First-principles data

a-SiO₂ (4.1 OH/nm²), band of the Si-O stretch of O bonded to Hf and Si (mixed with the motion of the slab's own bonds; Hf-O stretch of O bonded to Hf and Si; one mode per cell) at the reacting site after the step O-H* + HfCl4 → O-HfCl3* + HCl, 1.5 nm² surface cell by r2SCAN+rVV10 (remark: such values missed their lab check in r2SCAN+rVV10; one small patch, and a learned potential made the glass; the product may have lower forms) => harmonic wavenumber 1081 cm-1, harmonic wavenumber with D in place of H 1082 cm-1